First-principles data

| Compound | Symmetry | Case | Functional | Result |
|---|---|---|---|---|
| C40 tantalum disilicide | - | - | PBEsol+SOC | DOS within ~0.2 eV of E$_F$ 0.353 states/eV per atom |
| Ag$_3$BiSe$_4$ | P-43m | - | sX-LDA | DOS within ~0.2 eV of E$_F$ 0.326 states/eV per atom |
| HfSn$_2$Te$_6$ | R-3 | at 2 GPa | rVV10 | DOS within ~0.2 eV of E$_F$ 0.759 states/eV per atom |
| Y$_2$GeSi$_2$ | Immm | - | HSE06 hybrid DFT | DOS within ~0.2 eV of E$_F$ 0.231 states/eV per atom; modulus of rigidity (Hill average) 58.69 GPa; VRH-averaged elastic modulus E 142.4 GPa; Voigt-Reuss-Hill Poisson ratio ν$_{VRH}$ 0.213; longitudinal wave velocity of the polycrystalline aggregate 5.708 km/s; aggregate shear-wave velocity V$_S$ 3.445 km/s |
| RhPt$_2$Cu | Pmmm | on the lattice of CoPt2Cu | DFT (PBEsol) | DOS within ~0.2 eV of E$_F$ 1.271 states/eV per atom; avg. Fermi velocity v$_F$ 2.773 10⁵ m/s |
| Ga2AsBi | R3m | on the lattice of Ga2AsSb | HSE06 hybrid DFT | DOS within ~0.2 eV of E$_F$ 0.029 states/eV per atom |
| molybdenum(III) oxide | R-3c | +0.5% uniaxial strain along [11-20] | r2SCAN+SOC | DOS within ~0.2 eV of E$_F$ 0.141 states/eV per atom; strain energy E$_s$ 0.251 meV atom⁻¹; uniaxial tensile stress (negative in compression) 1.559 GPa |
| Y$_2$Fe$_2$CSi$_2$ | C2/m | at 6 GPa | HSE06 hybrid DFT | DOS within ~0.2 eV of E$_F$ 0.268 states/eV per atom |